Calculated properties

With ωB97M-V/SMD//B3LYP-D4, we obtain for the aqueous-phase Ge–Ge cleavage reaction of GeH2(GeH3)-GeH3 (a cluster model for Ge) with HF (no explicit water beyond the model, etchant concentration 1 mol·L⁻¹, direct mechanism, no adduct formed) (remark: this method missed its lab check) a ΔE_elec of the reactant complex vs. separated reactants of -8.5 kJ/mol, an electronic energy of the transition state relative to the separated reactants (Ge-F forms, Ge-Ge breaks and H transfer) of 169.8 kJ/mol and an E_elec(PC) rel. to isolated reactants of -25.9 kJ/mol.
With HSE06 hybrid DFT, we obtain for a defect pair of a Li atom occupying a Ga lattice site and a Zn atom occupying a Ga lattice site in β-gallia [C2/m] (charge 0, spin 1/2, on the Ga site with 4 O at a mean 1.84 Å and the Ga site with 4 O at a mean 1.84 Å, about C1 symmetry, nucleus: Ga with 4 O at 1.82 to 1.87 Å, 1.87 Å from the atom with the most spin) (remark: the isotropic part lacks core polarization) a ⁶⁹Ga A-tensor eigenvalue of least magnitude of -72.8 MHz, an intermediate-magnitude principal value of the ⁶⁹Ga hyperfine tensor of -76.3 MHz and a principal value of A(⁶⁹Ga) with the greatest magnitude of -77.2 MHz.
With r2SCAN meta-GGA, we obtain for an O atom (bonded to 1 Ga and 2 Zn; 3.67 Å from the defect) at interstitial H (charge +1; as a hydroxyl; nearest metals Zn at 2.4 Å, Ga at 2.5 Å, In at 2.7 Å, In at 2.7 Å and In at 3.0 Å) in a-InGaZnO (In:Ga:Zn = 5:1:6) (remark: such values missed their lab check; a learned potential made the glass; includes a lasting rearrangement of the glass) a C_Q (e²qQ/h) of ¹⁷O of 3.56 MHz and a quadrupole asymmetry parameter η of 0.67.
Calculations on Hf_Mo in MoSi2(10-11) (hexagonal, Si termination, site depth 1.2 Å) with rev-vdW-DF2 yield a nearest-neighbor Hf–Mo distance of 3.24 angstrom.
With HSE06 ΔSCF on r2SCAN+rVV10 geometries, we obtain for a C atom (in C5H9N2, which has no bond to the surface; bonded to H, C and N; one of 2 alike) of reacted 1,3-dimethylimidazol-2-ylidene (turned into C5H9N2 (with H from the slab, with no bond to the surface)) on hydroxylated anatase TiO2(001) surface (4.7 terminal OH/nm²) (areal coverage of 0.78 per square nanometer) (remark: not checked against measurements; the real surface's full reconstruction is left out; other products may be lower) a core-level C 1s binding-energy shift (relative to C bonded to H, C and N in gaseous IMe) of 1.58 eV.
With HSE06 ΔSCF on r2SCAN geometries, we obtain for a vacancy of Si next to interstitial H in ZrSiO4 [I41/amd] (charge -3, atom: O with 1 H at 0.98 Å and 2 Zr at 2.05 to 2.18 Å, 1.0 Å from the defect) (remark: such values missed their lab check) a binding-energy shift of the O 1s photoemission peak from its position in the defect-free material of -1.11 eV.
With HSE06 ΔSCF on r2SCAN geometries, we obtain for the metal atom (of those within 4 Å) whose 1s level changes most at an O vacancy (charge +2) in amorphous InZnO_x (In/Zn = 1/2) (remark: not checked against measurements; a learned potential made the glass; without the cell's charged background, about 0.2 eV higher per unit of positive charge; some sites aren't minima in HSE06; some sites include a lasting rearrangement of the glass) an avg. ΔBE(In 3d) (9 In sites, vs. mean In BE of the defect-free film) of 0.34 eV, a lowest In 3d binding energy shift among 9 In sites with respect to the In average in the defect-free film of -0.02 eV and an In 3d core-level shift (CLS) from the mean In 3d BE of the defect-free film, maximum across the 9 sites that are In of 0.61 eV.
Calculations on Mg on Hf's site next to Ti on Hf's site in HfO2 [Pca21] (charge -1, spin 1/2, about C1 symmetry, nucleus: O with 2 Hf at 2.00 to 2.08 Å and 1 Mg at 2.14 Å, 2.66 Å from the atom with the most spin) with PBEsol on HSE06 geometries (remark: this charge is never the stable one; the electron may be partly the host's own) yield an a_iso(¹⁷O) of -6.24 MHz, a ¹⁷O dipolar hyperfine coupling T (A∥ = a_iso + 2T) of -15.5 MHz, an e²qQ/h for ¹⁷O of -0.30 MHz and a N↑ − N↓ in the atom's Voronoi cell of 0.100 electrons.
Calculations on Ge on La's site in hexagonal La2O3 [P-3m1] (net spin 0 μB at charge -1 and 1 μB at charge -2) with DD-r2SCAN (remark: one charge is never the lowest (negative U); one vibration describes it poorly; the host also self-traps holes; from an extrapolated curve; such barriers missed their lab check, and real ones can be far lower) yield a Marcus barrier for hole capture in charge state -2 of 1.18 eV.
With DFT (PBEsol), we obtain for randomly distributed N interstitials in CoSi (cobalt monosilicide) [P213] (defect-to-lattice-site ratio 12.0:100, initial spin moments aligned parallel) (remark: not fully relaxed) a ρ of 6.37 g/cm3 and a ΔV/V_0 vs. the defect-free crystal with equal site count (uncertainty ≥ 0.5 percentage points) of 11.6 %.
With RPBE on rescaled r2SCAN geometries, we obtain for a suspended (010)-oriented film, 4.71 nm in thickness, of ZrSi2 (zirconium disilicide) [Cmcm] (atomic layers: 31, termination: Si on Zr (both faces), unrelaxed first interlayer spacing: 2.14 Å, temperature: 300 K, current direction: [001]) (remark: not checked against measurements) a Sharvin conductance per width G_Sh/W at a Fermi-level offset of -0.2 eV of 21.7 G₀/nm, a Sharvin conductance per width G_Sh/W at a Fermi-level offset of -0.1 eV of 23.2 G₀/nm, a Sharvin conductance per width G_Sh/W at a Fermi-level offset of +0.1 eV of 24.3 G₀/nm and a Sharvin conductance per width G_Sh/W at a Fermi-level offset of +0.2 eV of 26.1 G₀/nm.
Calculations on the etch step (*O)(*Si)(*SiH)SiH + HCl(g) → (*O)(*SiH)SiHCl + *SiH (HCl breaking the Si-Si back bond; O inserted in one of its back bonds) on hydrogen-passivated Si(100)-2×1 surface with one hydrogen atom on each dimer atom (in-plane cell area of 1.18 nm²) with rev-vdW-DF2//r2SCAN+rVV10 (remark: r2SCAN+rVV10 missed its lab check on barriers) yield an intrinsic activation barrier (referenced to the adsorbed reactants) of 1.49 eV.
Calculations on a single Al atom adsorbed on the Cu(110) surface at a biaxial tensile strain of 3% with transition-state theory on RPBE with r2SCAN+rVV10's prefactor (remark: not checked against measurements; the adatom is metastable, as it's lower once it enters or rearranges the surface) yield a hopping rate per path in the second easiest direction at 25 °C of 0.00028 s⁻¹, a hopping rate per path in the second easiest direction at 100 °C of 0.52 s⁻¹, a hopping rate per path in the second easiest direction at 250 °C of 2800 s⁻¹ and a hopping rate per path in the second easiest direction at 400 °C of 330000 s⁻¹.
Calculations on CH3CH(CH3)NCHCH3* → CH3CH(CH3)NCCH3* + H* on the Al-terminated NiAl(100) surface with r2SCAN+rVV10//rev-vdW-DF2 (remark: the same calculation in rev-vdW-DF2 missed its lab check) yield a forward activation barrier from the adsorbed reactant of 0.49 eV and a transition-state energy referenced to the vapour-phase reactant of -2.11 eV.
With RPBE//rev-vdW-DF2, we obtain for CHOH/Rh(111) precovered with hfac at a density of 1.3 nm⁻² (1.57 nm² cell, hfac: hexafluoroacetylacetonate) (remark: the same calculation in rev-vdW-DF2 missed its lab check on clean surfaces) an E_f [CH4(g)/H2O(g)/H2(g) reference] of 1.94 eV.
Calculations on layered hexagonal GaN doped with 25 cat% Nd, held flat (0 GPa, Ga36Nd12N48 quasirandom supercell, single configuration) with r2SCAN+rVV10 yield a mean atomic charge of Ga from Bader analysis of 1.62 e, a mean atomic charge of Nd from Bader analysis of 1.89 e and a mean atomic charge of N from Bader analysis of -1.68 e.
With rev-vdW-DF2, we obtain for the reaction C6H6* + O* → cyclo[CCHCHCHCHCH]* + OH* on Ir(100) a C-H bond length in the transition state (breaking bond) of 1.67 angstrom, a d_TS(H-O), forming bond of 1.06 angstrom, a magnitude of the TS imaginary frequency with the slab atoms held fixed of 126 cm-1, a Q_ads^TS (Bader, net) of -0.75 e and an E_ZPE(TS) − E_ZPE(IS) of -0.10 eV.
With r2SCAN meta-GGA, we obtain for an O atom (neighbours In at 2.10 Å (which has 5 O), In at 2.22 Å (6 O), In at 2.28 Å (6 O), In at 2.31 Å (5 O); 2.45 Å from the defect) at an O vacancy holding one H (charge +1; as H on metal; the missing O was bonded to 3 In and 1 Zn; nearest metals In at 1.8 Å, In at 2.0 Å, Zn at 2.2 Å, In at 2.4 Å and In at 3.4 Å) in amorphous InZnO_x (In/Zn = 5/1) (remark: not checked against measurements; a learned potential made the glass; includes a lasting rearrangement of the glass; without the cell's charged background, about 0.2 eV higher per unit of positive charge; with the core hole its sign may differ) a ΔE_B(O 1s, initial state) with respect to the pristine-film O average of 0.17 eV and an initial-state O 1s core-level shift (CLS) from the same atom's binding energy in the pristine structure of 0.53 eV.
Calculations on a C atom (in CH3; bonded to 3 H, and to 3 Mo of the surface) of the adsorbed product of the step InMe3 → InMe2* + Me* on (110) surface of molybdenum with a 2×1 superstructure of oxygen in threefold hollows at half-monolayer coverage (areal coverage of 0.89 per square nanometer) with r2SCAN+rVV10 (remark: the product may have lower forms) yield a shortest C–H bond of 1.10 angstrom, a largest bond length d(C–H) of 1.11 angstrom, a minimum C–Mo bond distance to the substrate of 2.28 angstrom, a longest C–Mo bond length to the surface of 2.65 angstrom and a height along the surface normal, measured from the adsorbate-free slab's topmost heavy atom of 0.7 angstrom.
Calculations on a free-standing 1.87 nm thick (01-11) film of Ta2N [P-3m1] (24 atomic layers, both faces Ta-terminated and cut 0.18 Å above the next N layer) with r2SCAN meta-GGA (remark: not checked against measurements) yield an energy per atom relative to the bulk crystal at 0 K of 0.174 eV atom⁻¹ and a (E − E_bulk)/A at 0 K (A the nominal surface area) of 1.96 J m-2.
With PBEsol on r2SCAN+rVV10 geometries, we obtain for a T-phase (P4mm) BaTiO3 (001) layer between two grounded Pt (001) contacts (17 cation layers with BaO termination, fcc Pt coherently strained to the film in-plane, ideal abrupt interfaces, single domain, full Sr substitution of the outermost cation plane at the top interface, polarization directed toward the bottom interface) (remark: not checked against measurements) a Δ(E_CBM − E_F) at the top interface relative to the stoichiometric termination of 0.27 eV.
Calculations on AlHF* → AlF* + H* on the Al-terminated Ni2Al3(10-11) surface with harmonic transition-state theory on rev-vdW-DF2 (remark: this method missed its lab check on barriers) yield a log10 k_f(200 °C) in s⁻¹ of 9.0, a log10 k_f(300 °C) in s⁻¹ of 9.7, a log10 k_f(400 °C) in s⁻¹ of 10.2 and a base-10 logarithm of the per-site reverse rate constant in s⁻¹ at 300 °C and unit coverages of 7.9.
Calculations on an N dangling bond back-bonded to two Si with H added, near the interface of Si3N4 with the polar faces of GaN (GaN(0001)/a-Si3N4, Ga face, interface 1, distance 3.3 Å into a-Si3N4) with HSE06 hybrid DFT (remark: one site in one model) yield a net spin moment, q = 0 of 0.00 Bohr magnetons.
With DD-RSH-CAM, we obtain for Bi on Zn's site in MgZn7Se8 [F-43m] (an ordered alloy, on the 4b site with 4 Se neighbours at a mean 2.47 Å) a d_min(Bi–Se), q = +2 of 2.72 angstrom, a magnitude of the Bi displacement from its lattice site for defect charge +2 of 0.04 angstrom, a d_min(Bi–Se), q = +1 of 2.77 angstrom, a magnitude of the Bi displacement from its lattice site for defect charge +1 of 0.06 angstrom, a d_min(Bi–Se), q = 0 of 2.78 angstrom and a magnitude of the Bi displacement from its lattice site for defect charge 0 of 0.76 angstrom.
Calculations on an In atom (with a share of the trapped electrons; neighbours O at 2.07, 2.19, 2.24 and 2.32 Å; nearest metal Ga at 2.61 Å; 3.93 Å from the defect) at interstitial H (charge -1; as a hydroxyl; nearest metals Ga at 2.3 Å, Ga at 2.4 Å, Ga at 2.6 Å, Ga at 2.7 Å and Ga at 2.8 Å) in a-InGaZnO (In:Ga:Zn = 1:4:1) with r2SCAN meta-GGA (remark: such values missed their lab check, which had only other elements; a learned potential made the glass; metals trap two of the electrons, and in HSE06 such forms are almost never as stable as charge +1; includes a lasting rearrangement of the glass) yield a quadrupole coupling constant C_Q of ¹¹⁵In of 219 MHz and a quadrupole asymmetry parameter η of 0.81.
With transition-state theory on HSE06-D3(BJ)//r2SCAN+rVV10 with a ωB97M-V cluster correction, we obtain for the reaction N-SiH2(NHtBu)* + NH2 → N-SiH2(NH2)* + NHtBu (ligand's substitution by a radical; following N-H* + SiH2(NHtBu)2 → N-SiH2(NHtBu)* + tBuNH2; the grafted Si is bonded to one NH of the surface) on β-Si3N4(0001) with 6.0 NH2 and 6.0 NH per nm² (1.50 nm² cell) (remark: not checked against measurements; a barrierless path may exist) a log₁₀ of the rate of crossing the barrier from the gas, per free site, in s⁻¹, at p = 1 Torr and T = 100 °C of 1.9, a log₁₀ of the rate of crossing the barrier from the gas, per free site, in s⁻¹, at p = 1 Torr and T = 200 °C of 1.9, a log₁₀ of the rate of crossing the barrier from the gas, per free site, in s⁻¹, at p = 1 Torr and T = 300 °C of 2.0, a log₁₀ of the rate of crossing the barrier from the gas, per free site, in s⁻¹, at p = 1 Torr and T = 400 °C of 2.1, a log₁₀ of the first-order rate constant for crossing the barrier from the start of the path, in s⁻¹, at 100 °C of 9.8 and a log₁₀ of the first-order rate constant for crossing the barrier from the start of the path, in s⁻¹, at 200 °C of 10.3.
With PBEsol on rescaled r2SCAN geometries, we obtain for a suspended (100)-oriented film, 1.28 nm in thickness, of NiSi (nickel monosilicide) [Pnma] (20 atomic planes, both sides ending in Si 0.87 Å above the adjacent Ni plane as cut, ordered H overlayer adsorbed on the upper side at 5.4 atoms nm⁻², current in the [001] direction at 300 K) (remark: not checked against measurements) a Sharvin conductance per unit width of 4.60 G₀/nm, a ballistic Landauer conductance per cross-sectional area G/A of 0.279 ×10¹⁵ S/m², a ballistic conductance per unit area relative to bulk of 0.546, a σ/σ_bulk (same constant τ) of 0.333 and a ballistic conductance normalised by that of the bare film for the same transport direction of 0.722.
Calculations on substitutional Zr on one Al site 1.1 Å below the Al-terminated Al3Ti(110) surface with r2SCAN+rVV10 on rescaled rev-vdW-DF2 geometries (remark: the same calculation in rev-vdW-DF2 missed its lab check on pure metals) yield an E_sub (Zr replacing Al, solid Zr and Al as references) of 0.52 eV and a seg. energy (ref. like site at depth 4.0 Å, negative favors this site) of 0.00 eV.
With PBEsol on HSE06 geometries, we obtain for a defect pair of a Ga atom occupying a Si lattice site and a H interstitial defect in zinc blende Si0.5Ge0.5 (an ordered alloy, charge -1, spin 1/2, about Cs symmetry, nucleus: Si with 4 Ge at 2.39 to 2.40 Å, 8.23 Å from the atom with the most spin, mean of 2 alike) (remark: this charge is never the stable one; probably depends on the cell's size; the isotropic part lacks core polarization) an isotropic HFCC of ²⁹Si of -19.0 MHz and a ²⁹Si anisotropic HFCC A_aniso (A∥ = A_iso + 2A_aniso) of -0.83 MHz.
Calculations on gaseous Se(OEt) (name: ethoxoselenium) with binary-encounter-Bethe (BEB) theory on G0W0 levels//ωB97X-D3(BJ) (remark: not checked against measurements) yield a k_iz (Maxwellian, T_e = 2 eV) of 4.4e-16 m³/s, a k_iz (Maxwellian, T_e = 3 eV) of 3.1e-15 m³/s, a k_iz (Maxwellian, T_e = 5 eV) of 1.8e-14 m³/s and a k_iz (Maxwellian, T_e = 10 eV) of 8.6e-14 m³/s.
Calculations on S on N's site next to a vacancy of Ga in wurtzite GaN [P63mc] (charge -1, C1 but nearly Cs symmetry, local vibrational mode: the 2nd highest of 4, in a phonon gap) with r2SCAN meta-GGA (remark: its lab check passed, but had no case like this) yield a mode frequency (harmonic) of 388 cm-1 and a harmonic vibrational wavenumber after ³²S → ³⁴S isotopic substitution at the S atom of the defect of 383 cm-1.
With r2SCAN meta-GGA, we obtain for a Ga atom (neighbours O at 1.86, 1.89, 2.02 and 2.21 Å; H at 1.59 Å; nearest metal Ga at 2.84 Å; 1.59 Å from the defect) at an O vacancy holding two H (charge 0; as two H on metals; the missing O was bonded to 2 Ga and 1 Zn; nearest metals Ga at 1.8 Å, Ga at 2.1 Å, Zn at 2.1 Å, Ga at 3.5 Å and Zn at 3.7 Å) in amorphous GaZnO_x (Ga/Zn = 1/1) (remark: such values missed their lab check; a learned potential made the glass; the sign means little, as η is near 1) a ⁷¹Ga quadrupole coupling constant (C_Q) of 24.0 MHz and a quadrupole asymmetry parameter η of 0.91.